Formula  Symmetry  Case  Method  Elastic strain energy [meV per atom]  Average of the two in-plane principal stresses (tension taken as positive) [GPa]
rhombohedral In4NP3  #160  biaxially strained by +2% in the (0001) plane  GFN1-xTB (tight binding)  6.801  2.233
rhombohedral CdMgSSe  #160  biaxially strained by +1.5% in the (0001) plane  GGA-PBEsol  3.207  1.343